r2SCAN gives NiS (P42/mnm) a states at the Fermi level of 0.66 per eV per atom.

r2SCAN gives ScNi6Ga6 (Immm) a states at the Fermi level of 0.54 per eV per atom.

r2SCAN gives LaCo2Ga3 (Cmcm) a states at the Fermi level of 0.31 per eV per atom.

r2SCAN predicts that LaScGa2Al2 (P-3m1) has a states at the Fermi level of 0.54 per eV per atom.

r2SCAN gives PdPtAg14 (Amm2) a states at the Fermi level of 0.30 per eV per atom.

r2SCAN predicts that Ti4AgIn3 (I4/mmm) has a states at the Fermi level of 0.35 per eV per atom.

r2SCAN+rVV10 gives Y5Si2Bi2 (Cmce) a states at the Fermi level of 0.59 per eV per atom.

r2SCAN gives Y6AsP2S3 (C2/m) a states at the Fermi level of 0.32 per eV per atom.

r2SCAN gives CaYPdCu (Amm2) a states at the Fermi level of 0.62 per eV per atom.

r2SCAN+U gives quadruple perovskite SrCu3Fe4O12 (Im-3) a states at the Fermi level of 0.21 per eV per atom.

r2SCAN gives Ba7Pd4Au (Cm) a states at the Fermi level of 0.53 per eV per atom.

r2SCAN predicts that ordered W0.25Mo0.75 (R-3m) has a states at the Fermi level of 0.50 per eV per atom.

r2SCAN gives YMgAu2Al2 (P-3m1) a states at the Fermi level of 0.45 per eV per atom.

r2SCAN gives Mo2N (I4_1/amd) a states at the Fermi level of 0.67 per eV per atom.

r2SCAN gives HfNi9Si2 (P4/mmm) a states at the Fermi level of 0.39 per eV per atom.

r2SCAN predicts that Ag5Au2Zn5 (C2/m) has a states at the Fermi level of 0.24 per eV per atom.

r2SCAN predicts that Sc6Mg2C (Fm-3m) has a states at the Fermi level of 0.88 per eV per atom.

r2SCAN gives TiNi2Cu (Pmmn) a states at the Fermi level of 0.51 per eV per atom.

r2SCAN predicts that Y3Ni2Cu (P4/mmm) has a states at the Fermi level of 0.65 per eV per atom.

r2SCAN gives SrIr2Zn2B (P4/mmm) a states at the Fermi level of 0.37 per eV per atom.

r2SCAN predicts that Mn2Rh3In (Cmmm) has a states at the Fermi level of 0.42 per eV per atom.

r2SCAN+rVV10 gives Tm3Sb (P4_2/n) a states at the Fermi level of 0.78 per eV per atom.

r2SCAN predicts that Y3Au2Cd3 (P-62m) has a states at the Fermi level of 0.73 per eV per atom.

r2SCAN predicts that Ca2CoSn2 (C2/m) has a states at the Fermi level of 0.45 per eV per atom.